* amorphous InGaZnO4 of low density (5.24 g/cm³), In atom (bonded to 4 O and 1 H; to 5 O without the defect; 1.81 Å from the defect) at an O vacancy holding one H (charge -1; as H on metal; the missing O was bonded to 1 In and 2 Zn; nearest metals Zn at 1.9 Å, In at 2.4 Å, Zn at 2.8 Å, Ga at 3.2 Å and Ga at 3.4 Å): HSE06 on r2SCAN geometries (remark: such values missed their lab check, which had only other elements; a learned potential made the glass; metals trap two of the electrons, and in HSE06 such forms are almost never as stable as charge +1) ¹¹⁵In quadrupole coupling C_Q (eQV_zz/h) 384 MHz